First-principles data

When the reaction [C2H3O2]* + Hf(NMe2)4 → NMe2* + [C2H3O2]Hf(NMe2)3* (Hf(NMe2)4 = tetrakis(dimethylamido)hafnium) at a full inhibitor layer of acetic acid (bound by AcOH → C2H3O2* + ½ H2; 7.4 per nm²) on clean (110) surface of tungsten (supercell area of 1.48 nm²) is calculated with r2SCAN+rVV10 (remark: not checked against measurements; from a constrained structure, not a true saddle), the E_TS − E(separated reactants) is 7.08 eV and the activation barrier relative to the adsorbed state is 7.68 eV.